compound; system; theory; remark; result
the reaction Hf(cyclo[CCHCHCHCH])(NH)Cl* → Hf(NH)Cl* + cyclo[CCHCHCHCH]* on Hf/N-terminated HfN(100); -; rev-vdW-DF2; "this method missed its lab check; the saddle has no imaginary mode on a rigid slab; a much lower path may exist; DFT didn't follow the whole path"; forward barrier Ea,fwd, referenced to the adsorbed reactant 2.44 eV
cyclo[CH2CH2CH2CH2CH2CH2CH2CH]* → cyclo[CH2CH2CH2CH2CH2CH2CHCH]* + H* on Ir(100); -; r2SCAN+rVV10//rev-vdW-DF2; the same calculation in rev-vdW-DF2 missed its lab check; forward barrier Ea,fwd, referenced to the adsorbed reactant 0.11 eV
CHCHCHCHCHC* → CHCCHCHCHC* + H* on Al/Ru-terminated RuAl(110); -; optB88-vdW//rev-vdW-DF2; the same calculation in rev-vdW-DF2 missed its lab check; forward barrier Ea,fwd, referenced to the adsorbed reactant 0.55 eV
CH3N* dissociation to CH3* + N* at the (111) surface of platinum; -; optB88-vdW//rev-vdW-DF2; the same calculation in rev-vdW-DF2 missed its lab check; forward barrier Ea,fwd, referenced to the adsorbed reactant 1.79 eV
SiHCl3* → SiHCl2* + Cl* on Si-terminated NbSi2(10-12) with 9.1 Cl nm⁻² preadsorbed; in-plane cell area 1.53 nm²; r2SCAN+rVV10//rev-vdW-DF2; "the same calculation in rev-vdW-DF2 missed its lab check on clean surfaces' barriers; the surface itself rearranges; the layer rearranges into a lower form than its reference; an adsorbed state may be short-lived; the layer has a lower arrangement that the search missed; counts from the reactant's rearranged layer; the top may be too high, as its layer is in a higher form than the reactant's; the search may have missed a lower arrangement of the layer; may include a further rebuilding of the surface"; forward barrier Ea,fwd, referenced to the adsorbed reactant 2.22 eV
reaction cyclo[C(CH3)(NCH3)N(CH3)Si]* → SiC(CH3)(NCH3)2* on Ni/Si-terminated NiSi(010) (axes b < a < c); -; optB88-vdW//rev-vdW-DF2; "the same calculation in rev-vdW-DF2 missed its lab check; a bond is so stretched that an adsorbate may be little more than its pieces; the barrier may be far too high, as the path may not begin at the reactant's lowest pose"; forward barrier Ea,fwd, referenced to the adsorbed reactant 0.52 eV
the reaction CH3CH2CH3* → CH3CHCH3* + H* on W(110); -; rev-vdW-DF2; this method missed its lab check; "forward barrier Ea,fwd, referenced to the adsorbed reactant 0.61 eV; ETS − E(gas-phase reactant) 0.23 eV"
the reaction CH3CH2OH* → CH2CH2OH* + H* on Rh(111) precovered with 1.9 (Cp) per nm²; 1.57 nm² cell; r2SCAN+rVV10//rev-vdW-DF2; "the same calculation in rev-vdW-DF2 missed its lab check on clean surfaces' barriers; the slab's lower magnetic state isn't used"; "forward barrier Ea,fwd, referenced to the adsorbed reactant 0.67 eV; reverse reaction barrier with respect to separately adsorbed products 0.79 eV"
AlH(CH3)2* → Al(CH3)2* + H* on Cl-precovered, Al-terminated Al3Ti(110) (10.0 Cl/nm²); in-plane cell area 1.4 nm²; r2SCAN+rVV10//rev-vdW-DF2; "the same calculation in rev-vdW-DF2 missed its lab check on clean surfaces' barriers; the surface itself rearranges; an adsorbed state may be short-lived; the layer has a lower arrangement that the search missed; the barrier may be far too high, as the path may not begin at the reactant's lowest pose; the saddle has no imaginary mode on a rigid slab; may include a further rebuilding of the surface"; forward barrier Ea,fwd, referenced to the adsorbed reactant 0.58 eV
cyclo[CH2CH2CH2CH2CH2CH2CH2CH2](ads) → cyclo[CH2CH2CH2CH2CH2CH2CH2CH](ads) + H(ads) on Al/Cu-terminated CuAl(001) (η2 phase, axes b < c < a); -; r2SCAN+rVV10//rev-vdW-DF2; the same calculation in rev-vdW-DF2 missed its lab check; "forward barrier Ea,fwd, referenced to the adsorbed reactant 1.50 eV; ETS − E(gas-phase reactant) 0.89 eV"
SiF2I2* → SiFI2* + F* on Si/Ti-terminated Ti5Si3(0001); -; rev-vdW-DF2; "this method missed its lab check; the program warned about an electronic state; an adsorbate has partly split; the barrier may be too low, as DFT didn't follow the whole path; it probably has a faster way to split"; forward barrier Ea,fwd, referenced to the adsorbed reactant 0.25 eV
reaction IrCl(CO)3* → IrCl(CO)2* + CO* on the Al/Ir termination of IrAl(110) precovered by CH3CH(CH2)CH3 at 2.0 per nm²; in-plane cell area 1.02 nm²; rev-vdW-DF2; "this method missed its lab check on clean surfaces' barriers; a bond is so stretched that an adsorbate may be little more than its pieces; an adsorbed state may be short-lived; it may split as it lands; further bonds break past the saddle"; forward barrier Ea,fwd, referenced to the adsorbed reactant 0.40 eV
reaction Si2Cl6* → SiCl2SiCl3* + Cl* on Si-terminated tetragonal MoSi2(112) precovered with 3.0 (Cp) per nm²; in-plane cell area 1.65 nm²; optB88-vdW//rev-vdW-DF2; "the same calculation in rev-vdW-DF2 missed its lab check on clean surfaces' barriers; the layer rearranges into a higher form than its reference, and a lower one may exist; the search may have missed a lower arrangement of the layer"; "forward barrier Ea,fwd, referenced to the adsorbed reactant 0.92 eV; ETS − E(gas-phase reactant) 0.07 eV"
reaction Ni(CH2CHCH2)(Cp)* → Ni(Cp)* + CH2CHCH2* on Al/Ni-terminated NiAl(110) precovered with 12.8 Al per nm²; in-plane cell area 0.94 nm²; optB88-vdW//rev-vdW-DF2; "the same calculation in rev-vdW-DF2 missed its lab check on clean surfaces' barriers; the surface itself rearranges; the barrier may be far too high, as the path may not begin at the reactant's lowest pose"; forward barrier Ea,fwd, referenced to the adsorbed reactant 1.52 eV
MoOF4(ads) → MoOF3(ads) + F(ads) on Mo(110) at a H precoverage of 10.7 nm⁻²; in-plane cell area 1.12 nm²; optB88-vdW//rev-vdW-DF2; "the same calculation in rev-vdW-DF2 missed its lab check on clean surfaces' barriers; the saddle is mainly another motion than the bond's breaking"; "forward barrier Ea,fwd, referenced to the adsorbed reactant 0.38 eV; ETS − E(gas-phase reactant) -2.63 eV; transition-state destabilization relative to the clean surface, both energies referenced to the gas (positive = less stable) 0.90 eV"
reaction Si2H6* → 2 SiH3* on Si-terminated tetragonal WSi2(112) precovered with 4.0 N(CH3)2 per nm²; in-plane cell area 1.24 nm²; optB88-vdW//rev-vdW-DF2; "the same calculation in rev-vdW-DF2 missed its lab check on clean surfaces' barriers; DFT didn't follow the whole path"; "forward barrier Ea,fwd, referenced to the adsorbed reactant 1.32 eV; reverse reaction barrier with respect to separately adsorbed products 1.93 eV; ETS − E(gas-phase reactant) 0.86 eV; transition-state destabilization relative to the clean surface, both energies referenced to the gas (positive = less stable) 0.66 eV"
reaction NiCp(NO)* → Ni(Cp)* + NO* on Si-terminated NiSi2(111) precovered with 5.2 I per nm²; in-plane cell area 1.15 nm²; optB88-vdW//rev-vdW-DF2; "the same calculation in rev-vdW-DF2 missed its lab check on clean surfaces' barriers; an adsorbed state may be short-lived"; forward barrier Ea,fwd, referenced to the adsorbed reactant 0.49 eV
reaction Ru(C6H6)(tmm)* → Ru(CH2C(CH)CH2)(C6H6)* + H* on Ru(0001) precovered with 7.5 NH per nm²; 1.59 nm² cell, tmm: trimethylenemethane; rev-vdW-DF2; "this method missed its lab check on clean surfaces' barriers; the layer has a lower arrangement that the search missed"; "forward barrier Ea,fwd, referenced to the adsorbed reactant 0.74 eV; transition-state destabilization relative to the clean surface, both energies referenced to the gas (positive = less stable) 0.97 eV"
reaction Ru(CO)4* → Ru(CO)3* + CO* on Ru/Si-terminated CsCl-type RuSi(110) precovered with 5.1 Cl per nm²; in-plane cell area 0.97 nm²; RPBE//rev-vdW-DF2; "the layer rearranges into a higher form than its reference, and a lower one may exist; the barrier may be too high, as the path starts above the reactants' lowest state; the saddle has no imaginary mode on a rigid slab"; forward barrier Ea,fwd, referenced to the adsorbed reactant 0.84 eV
Al(CH3)2Cl* → Al(CH3)2* + Cl* on Al-terminated Al3Ta(110) with 8.6 Cl nm⁻² preadsorbed; in-plane cell area 1.4 nm²; rev-vdW-DF2; "this method missed its lab check on clean surfaces' barriers; the surface itself rearranges; an adsorbed state may be short-lived; the layer has a lower arrangement that the search missed; the layer rearranges into a higher form than its reference, and a lower one may exist; may include a further rebuilding of the surface; the reactant is unbound in this method, so this means little"; forward barrier Ea,fwd, referenced to the adsorbed reactant 1.00 eV
reaction Co(iPr-dad)2* → Co(iPr-dad)* + iPr-dad* on Si-terminated CoSi2(111) precovered with 5.4 Cl per nm²; 1.49 nm² cell, iPr-dad: 1,4-diisopropyl-1,4-diazabutadiene; r2SCAN+rVV10//rev-vdW-DF2; "the same calculation in rev-vdW-DF2 missed its lab check on clean surfaces' barriers; DFT didn't follow the whole path"; "forward barrier Ea,fwd, referenced to the adsorbed reactant 1.37 eV; ETS − E(gas-phase reactant) -0.10 eV"
SiCl2N(CH3)2(a) → SiClN(CH3)2(a) + Cl(a) on the Si-terminated (110) face of Mo5Si3; -; r2SCAN+rVV10//rev-vdW-DF2; the same calculation in rev-vdW-DF2 missed its lab check; forward barrier Ea,fwd, referenced to the adsorbed reactant 0.52 eV
ZrBr2(ads) → ZrBr(ads) + Br(ads) on Al-terminated D023-ZrAl3(110); -; r2SCAN+rVV10//rev-vdW-DF2; "the same calculation in rev-vdW-DF2 missed its lab check; the saddle has no imaginary mode on a rigid slab"; forward barrier Ea,fwd, referenced to the adsorbed reactant 0.68 eV
the reaction Al(CH3CH(CH2)CH3)2Cl* → Al(CH3CH(CH2)CH3)2* + Cl* on Al-terminated Ni2Al3(10-11); -; RPBE//rev-vdW-DF2; -; "forward barrier Ea,fwd, referenced to the adsorbed reactant 0.16 eV; ETS − E(gas-phase reactant) -0.33 eV"